DFT results

According to r²SCAN, interstitial C diffusion along the (101) twin boundary in C54-type TiSi$_2$ (lattice parameters labelled so that a < b < c) (remark: not checked against measurements) has a segregation energy from the same defect in bulk TiSi2 (negative if bound) of -1.05 eV.